{"formula": "a-B0.9Al0.1O1.5 in contact with Ge", "xc": "DFT-r2SCAN", "remark": "a learned potential made the glass; this method failed its lab check", "insulator density [g/cm³]": 1.621, "insulator's optical permittivity": 1.967}